Simulation summary

## polar orthorhombic HfO2 [Pca2_1, No. 29], (Al_{Hf} + Al_{Hf}) complex, charge -1, spin 1/2, about C1 symmetry, nucleus: O with 1 Al at 1.86 Å and 1 Hf at 2.20 Å, with the most spin
r2SCAN on HSE06 geometries results
remark: this charge is never the stable one; the electron may be partly the host's own
quadrupole coupling eQVzz/h of ¹⁷O: -11.0 MHz
net spin on the atom (in its Voronoi cell): 0.681 electrons